ωB97X-D3(BJ) run on transition state of the gas-phase oxidative addition Ir(acac)(CO)2 + PH3 → IrH(acac)(PH2)(CO)2, singlet path; acac: acetylacetonate finished: breaking P–H bond length = 1.61 angstrom, bond order (Mayer) of the P–H bond undergoing cleavage = 0.65, length of the forming Ir–P bond = 2.61 angstrom, Mayer bond order of the incipient Ir···P bond = 0.43, length of the forming Ir–H bond = 1.74 angstrom, Mayer bond order of the incipient Ir···H bond = 0.36